crystal; symmetry; system; method; remark; result; measured
RhPtSi; F4̄3m, no. 216; -; optB88-vdW; -; density of states within about 0.4 eV of the Fermi energy 0.334 states/eV per atom; -
Ca2Ir4ZnGa3; P-4m2; neutral Ir-on-Zn antisite, 40-atom cell; vdW-DF-cx; -; density of states within about 0.4 eV of the Fermi energy 0.487 states/eV per atom; -
La₃RuIn; R3c, no. 161; -; MS1; -; density of states within about 0.4 eV of the Fermi energy 0.771 states/eV per atom; -
Zr₄CuN₂; P2₁/m, no. 11; substitutional Hf on the Zr site (Hf_Zr) (16-fold site), 1 out of 16; HSE06; -; density of states within about 0.4 eV of the Fermi energy 0.331 states/eV per atom; -
WPt; Amm2; Pd substituting for Pt (next to 4 Pt and 8 W), 1 in 18; PBEsol; -; density of states within about 0.4 eV of the Fermi energy 0.602 states/eV per atom; -
La₂RuNi₃As₄; C222, no. 21; -; r2SCAN; -; density of states within about 0.4 eV of the Fermi energy 0.546 states/eV per atom; -
Hf₂Ti₂CN₃; P4/mmm, no. 123; substitutional Si on the C site (Si_C), 1 out of 4; SCAN; -; density of states within about 0.4 eV of the Fermi energy 0.370 states/eV per atom; -
B2 CoFe; Pm3̄m, no. 221; -; LDA; -; "density of states within about 0.4 eV of the Fermi energy 1.063 states/eV per atom; spin polarization near EF -67.07 %; largest atomic spin magnetic moment 2.560 μB"; ordered moment = 2.9 μB (for Fe)
Zr4Au3In; P4/mmm; -; LDA; -; density of states within about 0.4 eV of the Fermi energy 0.976 states/eV per atom; -
4Hc-TaSe2; P63mc; Ti substituting for Ta (site 1 of 2), 1 in 16; r2SCAN+D3(BJ); doubtful: the cells may differ in a second way, such as a distortion that only some of them made, so their differences needn't come from the stated change; density of states within about 0.4 eV of the Fermi energy 0.568 states/eV per atom; -
VMo3B4; Pm; -; PBEsol; -; "density of states within about 0.4 eV of the Fermi energy 0.507 states/eV per atom; polycrystalline shear modulus in the Voigt-Reuss-Hill approximation 182.6 GPa; Hill Young's modulus EH 459.8 GPa; highest zone-center phonon frequency of the computed cell 733.3 cm^-1; formation energy referenced to the Pnma phases of VB and MoB -11.59 meV per atom; Poisson's ratio (Hill) 0.259"; -
MgGa₆Al; P4/mmm, no. 123; neutral vacant Al site (Va_Al), 32-site supercell; HSE06; -; density of states within about 0.4 eV of the Fermi energy 0.326 states/eV per atom; -